DFT results

Calculations on tetragonal Zn<sub>3</sub>Pt<sub>4</sub>Mg (I4/mmm) (ε<sub>biax</sub> = -1.2% in the (100) plane) with PET-OMAD-S (machine-learned potential) yield an elastic strain energy of 2.975 meV/atom and an average in-plane stress (tensile positive) of -2.871 GPa.